Calculated properties

Task: estimate the r2SCAN+rVV10 result for the band of the C-H stretch of CH2 bonded to C and N (the 3rd highest in wavenumber of 3 such; 2 modes per cell) at the reacting site after the step O-H* + SiMe3(NC4H8) → O-SiMe2(NC4H8)* + CH4 on hydroxylated (101) face of α-cristobalite SiO2 with 4.9 OH nm⁻² present as single silanols (supercell cross-section 1.6 nm²) (remark: such values missed their lab check in r2SCAN+rVV10; the product may have lower forms).
Answer: minimum harmonic wavenumber among the band's modes 2954 cm^-1, harmonic wave number of the uppermost mode in the band 2968 cm^-1, harmonic wavenumber ν̃ probed by a surface-normal electric field 2957 cm^-1 and infrared absorption wavenumber (harmonic approx., in-plane field) 2964 cm^-1